Within HSE, the point defect Osᵢ in Si (minimum-energy configuration at every charge state) is found to have a transition level above the valence band top at a hydrostatic volume change of -1.5% (+2/+1) of 0.011 eV and a transition level above the valence band top at a hydrostatic volume change of +1.5% (+2/+1) of 0.021 eV.
gas-phase ligand exchange between MoOCl₄ and Al(CH₃)₃ to form MoO(CH₃)Cl₃ and Al(CH₃)₂Cl was studied in PW6B95-D3(BJ)//ωB97X-D3(BJ) (remark: not checked against measurements), where its transition-state enthalpy at 298 K (relative to the separated reactants, singlet path, step 2 of 2) equals -45.5 kJ/mol.
Within HSE06-D3(BJ)//r2SCAN+rVV10, the reaction Ru(C6H6)(chd) → C12H13Ru* + H* (by C-H scission; Ru(C6H6)(chd) = (benzene)(1,3-cyclohexadiene)ruthenium) on amorphous WO₃ with 4.1 OH/nm² (model of the native oxide on W) (1.46 nm² supercell) (remark: not checked against measurements; one patch of a glass that a learned potential made) is found to have a reaction energy (from the separated reactants to the adsorbed products) of -0.02 eV.
Within HISS, a near-interface Ge dangling bond with three Ge back-bonds at GeO₂/Ge(001) (1.5 Å into the Ge from interface 2, total charge 0, reaction: Ge• + H2 → Ge-H + H) (remark: one path at one site in one model; the released atom ends up bonded, not free; the reactants have a lower arrangement; not checked against measurements) is found to have a forward barrier of 0.95 eV and a reaction energy (final less initial state) of 0.75 eV.
Within TASK, near-interface O vacancy in HfO₂/GaN(0001) (GaN(0001)/a-HfO₂, Ga face, interface 1, 2.5 Å into a-HfO₂, site coordinated by 3 Hf) (remark: one site in one model; a metastable level in HSE06; the defect moves or rebonds away from this site; the same calculation in HSE06 missed its lab check) is found to have a transition level above valence band of GaN (+1/0) of 2.56 eV.
Within rev-vdW-DF2, CH₃C(C)CH/Ru(101̄1) is found to have a net Bader charge on the adsorbate of -0.88 e, a work function change on adsorption (one adsorbate per 0.93 nm²) of -0.75 eV and a highest harmonic wavenumber of the adsorbate of 3032 cm-1.
Tricarbonyl(trimethylenemethane)ruthenium adsorbed on a full inhibitor layer of 3-hexyne (bound by hexyne → C6H9* + ½ H2; 3.4 per nm²) on W(110) (clean surface) (1.48 nm² supercell) was studied in transition-state theory on optB88-vdW//r2SCAN+rVV10 (remark: not checked against measurements; with estimated vibrations), where its log10 of the rate constant of molecular desorption in s⁻¹ (150 °C) equals 11.7 and its log10 of the rate constant of molecular desorption in s⁻¹ (250 °C) equals 12.9.
Within r²SCAN, a Zn atom (bonded to 5 O; 3.68 Å from the defect) at an O vacancy (charge +2; the missing O was bonded to 1 In, 1 Ga and 2 Zn; nearest metals Zn at 2.1 Å, Zn at 2.2 Å, In at 2.4 Å, Ga at 2.5 Å and In at 3.0 Å) in amorphous mixed oxide of indium, gallium and zinc in the atomic proportions 2:1:3 (remark: not checked against measurements; a learned potential made the glass; without the cell's charged background, about 0.2 eV higher per unit of positive charge; with the core hole its sign may differ) is found to have an initial-state Zn 1s binding-energy shift (relative to its element's mean in the defect-free film) of -0.17 eV and an initial-state Zn 1s binding-energy shift (relative to the same atom without the defect) of -0.02 eV.
Within HSE, V_Se–V_Se (adjacent, same plane) in free-standing 1T-ZrSe₂ monolayer (remark: depends on the cell's size; not checked against measurements) is found to have a formation energy when neutral (from solid Se) of 6.00 eV, a formation energy when neutral (Zr-rich) of 1.30 eV and a formation energy when neutral (Se-rich) of 6.00 eV.
Within GGA-PBEsol, Ni_5 cluster on the clean GaN(101̄0) surface (unreacted with the surface) (remark: the same calculation in r2SCAN+rVV10 missed its lab check) is found to have an energy of the heaped or upright form less the flat-lying form of 0.01 eV.
Within scalar-relativistic LDA, the Zn + In system (two neutral atoms in free space) (lowest state found, E(AB) − E(A) − E(B)) (remark: not checked against measurements) is found to have an interaction energy (2.2 Å apart) of 0.032 eV, an interaction energy (2.4 Å apart) of -0.494 eV and an interaction energy (2.6 Å apart) of -0.654 eV.
[PtCl₃(OH)₃]²⁻ + H⁺ + Cl⁻ ⇌ [PtCl₄(OH)₂]²⁻ + H₂O in water was studied in LC-ωPBE-D3(BJ)/SMD//B3LYP-D4 with no outer waters and a literature proton hydration energy (remark: not checked against measurements, and ωB97M-V/SMD's mean absolute error on binding constants is 8.1 log units), where its log10 of the equilibrium constant at 25 °C equals 15.4.
the third transition state in the aqueous cleavage of the Hf-O bond of Hf(OH)3-OTi(OH)3 (a cluster model of doped or mixed HfO2) by HCl (3 further explicit waters, etchant at 1 mol/L, its parts already together, a path on which the metal first binds the new group; at this point: Hf-O breaks) was studied in ωB97M-V/SMD//B3LYP-D4, where its Hf-O Wiberg bond order (bond to the leaving group) equals 0.06, its intrinsic atomic orbital charge on the central Hf equals 1.71 e and its intrinsic atomic orbital charge on the leaving O equals -0.79 e.
An O atom (bonded to 2 In, 1 Ga and 1 Zn; 2.45 Å from the defect) at interstitial H (charge -1; as H on metal; nearest metals Zn at 1.8 Å, In at 1.8 Å, In at 2.8 Å, Ga at 2.9 Å and In at 3.0 Å) in amorphous In-Ga-Zn oxide (In:Ga:Zn = 4:1:1) was studied in HSE06 on r2SCAN geometries (remark: such values missed their lab check; a learned potential made the glass; usually not the lowest form at this charge), where its quadrupole coupling C_Q of ¹⁷O equals 2.22 MHz.
Interstitial C at the 1/2⟨110⟩ 60° dislocation in Rh [Fm-3m] (Burgers vector 1/2⟨110⟩, line along ⟨110⟩, glide plane (111), one defect per 8.0 Å of line) was studied in GGA-PBEsol (remark: the same calculation in r2SCAN missed its lab check in other metals), where its binding energy to the dislocation (positive if they attract) equals 0.74 eV.
Within r2SCAN ΔSCF, interstitial C in β-Si3N4 [P63/m] (charge +4, atom: N with 1 C at 1.38 Å and 3 Si at 1.91 to 1.95 Å, 1.4 Å from the defect) (remark: such values missed their lab check) is found to have a core-level N 1s binding-energy shift (relative to the same site in the perfect crystal) of 4.81 eV, a core-level N 1s binding-energy shift (relative to the mean over N's sites in the perfect crystal) of 4.51 eV, an initial-state part of the N 1s shift (relative to the same site in the perfect crystal) of 5.02 eV and a final-state (screening) part of the N 1s shift (relative to the same site in the perfect crystal) of -0.21 eV.
CH₃CH(CH₃)NC(CH₃)N* → CH₃C(CH₃)NC(CH₃)N* + H* on Al/Ni-terminated NiAl(110) was studied in RPBE//rev-vdW-DF2, where its activation barrier from the adsorbed reactant equals 1.31 eV.
the Cr + Cu system (two neutral atoms in free space) (lowest-lying state found, unrestricted orbitals) was studied in scalar-relativistic r2SCAN, where its net number of unpaired spins (1.2 Å apart) equals 5, its net number of unpaired spins (1.3 Å apart) equals 5, its net number of unpaired spins (1.4 Å apart) equals 5, its net number of unpaired spins (1.5 Å apart) equals 5, its net number of unpaired spins (1.6 Å apart) equals 5 and its net number of unpaired spins (1.8 Å apart) equals 5.
Within LAK on r2SCAN geometries, an In atom (bonded to 5 O; to 6 O without the defect; 2.60 Å from the defect) at an O vacancy (charge +2; the missing O was bonded to 2 In and 2 Ga; nearest metals Ga at 2.3 Å, In at 2.3 Å, Ga at 2.6 Å, In at 2.6 Å and In at 3.4 Å) in amorphous mixed oxide of indium, gallium and zinc in the atomic proportions 4:2:3 (remark: such values missed their lab check, which had only other elements; a learned potential made the glass; the sign means little, as η is near 1) is found to have a quadrupole coupling C_Q of ¹¹⁵In of -298 MHz.
the substitution of NO₃⁻ for H₂O in aqueous [Ga(H₂O)₆]³⁺ to form [Ga(NO₃)(H₂O)₅]²⁺ (ligand, in any protonation state: nitrate) was studied in ωB97M-V/C-PCM//B3LYP-D4 with no outer waters (remark: the same calculation in ωB97M-V/SMD missed its lab check), where its log10 of the binding constant at 25 °C equals 7.6.
Within B2GP-PLYP-D3(BJ)//ωB97X-D3(BJ), the gas-phase dissociative ionization e⁻ + Ni(EtCp)2 → Ni(EtCp) + EtCp⁺ + 2 e⁻ (remark: not checked against measurements; a ground state's spin is unsure) is found to have a thermochemical threshold energy at 0 K of 10.89 eV.
An O atom (bonded to 2 Ga and 1 Zn; 3.95 Å from the defect) at an O vacancy (charge +2; the missing O was bonded to 2 Ga and 1 Zn; nearest metals Zn at 2.6 Å, Ga at 2.9 Å, Ga at 3.0 Å, Ga at 3.1 Å and Ga at 3.2 Å) in amorphous gallium zinc oxide with an atomic Ga:Zn ratio of 2:1 was studied in HSE06 on r2SCAN geometries (remark: such values missed their lab check; a learned potential made the glass), where its quadrupole coupling C_Q of ¹⁷O equals 5.19 MHz.
gaseous TaBr4⁻ (triplet, anion of: tantalum tetrabromide) was studied in ωB97X-D3(BJ), where its zero-point energy equals 0.073 eV, its lowest harmonic wavenumber equals 28 cm-1 and its highest harmonic wavenumber equals 247 cm-1.
Within ωB97X-D3(BJ), the reactant complex of the gas-phase insertion NbF5 + SiF2 → Nb(SiF3)F4 (singlet) is found to have an entropy at 298 K and 1 bar relative to the separated reactants of -159.0 J/(mol K), a Nb-F distance (additional bond between the two reactants) of 2.09 Å, a Nb-F Mayer bond order (additional bond between the two reactants) of 0.38 and a total Hirshfeld charge on the first reactant's atoms of 0.05 e.